Calculated properties

HSE06+D3(BJ) gives ZrTi₂Se₆ [P3̄1m, #162] (remark: doubtful) a calculated band gap of 0.4 eV.

WC gives LaAu₂Cu₂ [I4/mmm, #139] a calculated band gap of 0.0 eV.